DFT results

DFT (r2SCAN) gives the (111) facet of cubic La2Ir2O7 (space group Fd-3m) a surface energy of 1.1 J/m².
DFT (r2SCAN) gives tetragonal Fe5Sn7 (space group I4mm) a largest atomic moment of 2.64 μB, a magnetisation of 0.00 T, a size of the spin polarisation at Fermi level of 0.00 % and a lead of parallel spins over the best other order of -10 meV per magnetic atom.
DFT (PBEsol) predicts that rhombohedral ZrNbC2 (space group R-3m) has a density of 7.33 g/cm³ and a states at Fermi level of 0.31 per eV per atom.
r2SCAN+U predicts that monoclinic Ba4CaCu2Cr4F28 (space group C2) has a bulk modulus of 49 GPa.
r2SCAN+U predicts that triclinic Ca16AlV15O48 (space group P-1) has a density of 4.27 g/cm³ and an energy above competing phases of 6 meV/atom.
DFT (r2SCAN) gives tetragonal Ti2MoZn (space group P4/mmm) a bulk modulus of 139 GPa.
DFT (r2SCAN) gives a neutral strontium vacancy defect (VSr) in monoclinic SrCaAg (space group C2/m) a change of the net moment by a vacancy of 0.13 μB.
DFT (r2SCAN) gives rhombohedral Y4Ti3SnO14 (space group R-3m) a magnetic moment of 0.0 μB per atom.
DFT (r2SCAN) predicts that triclinic Na2Mo2O7 (space group P-1) has a density of 4.02 g/cm³, an energy above competing phases of 23 meV/atom and a cohesive energy of 5.21 eV/atom. Measurements on Na2Mo2O7 (orthorhombic, Cmce) find a density of 3.53 g/cm³.
DFT (r2SCAN) gives the (043) facet of orthorhombic Fe3Al2Si4 (space group Cmcm) (non-spin-polarized) a surface energy of 2.1 J/m².
hybrid DFT (HSE06) gives cubic SrZrO3 (space group Pm-3m) a calculated band gap of 4.9 eV.
DFT (r2SCAN) predicts that CuNiSbS3 (space group P212121) has an electronic permittivity by r2SCAN of 18.54.
r2SCAN0 gives Ca16FeSi7O32 (space group P1) a formation energy of -3.2 eV per atom.
DFT (r2SCAN) gives Ni21In2P6 (space group Fm-3m) a volume of 11 Å³ per atom.
DFT (r2SCAN) gives cubic AgGaCr4S8 (space group F-43m) a shear modulus of 37 GPa and a Young's modulus of 99 GPa.
r2SCAN+rVV10 gives BaGa (space group R-3m) a barrier to sliding of 0.38 meV/Å² and a barrier to sliding, at the harder gap if there are two of 0.38 meV/Å².
DFT (r2SCAN) gives Y3MoO6 (space group R-3) a volume of 14 Å³ per atom.
DFT (r2SCAN) predicts that MgZnSi2As4 (space group I-4) has a magnetic moment of 0.0 μB per atom.
r2SCAN+rVV10 gives a neutral Te vacancy in SnSb2Te4 (space group R-3m) a change of the net moment by a vacancy of 0.00 μB.
DFT (r2SCAN) predicts that the (310) facet of cubic V7Pt (space group Im-3m) has a surface energy of 3.0 J/m².
DFT (r2SCAN) predicts that interstitial S in SrNb4O6 (space group P4/mmm) has a change of the cell's net moment with one S atom added of 0.00 μB.
DFT (r2SCAN) predicts that SrMg2O3 (space group P-3m1) has a magnetic moment of 0.0 μB per atom.
DFT (r2SCAN) predicts that the (001) facet of monoclinic Sc3Se2S2 (space group C2/m) (remark: on (001), next to Sc and Se) has a barrier to splitting adsorbed H2 in r2SCAN of 1.72 eV, a barrier to splitting gaseous H2 in r2SCAN of 1.523 eV, an energy of H2's fragments side by side in r2SCAN of 0.74 eV and a transition-state energy for splitting H2 in r2SCAN of 1.52 eV.
DFT (r2SCAN) predicts that Zr2Ni3Al5 (space group Cmc21) has a volume of 15 Å³ per atom.